[r²SCAN+rVV10] otherwise bare AlN(0001) with a 2x2 array of Al adatoms, reaction Al(CH3)3(g) → Al(CH3)2* + CH3* (dissociative adsorption; Al(CH3)2 goes to the Al rest atom and CH3 to the Al adatom) at an adatom and the nearest rest atom (bare Al and bare Al), slab area 1.00 nm² per cell: Al-Al distance in the product between the atoms that were meant to bond = 2.99 Å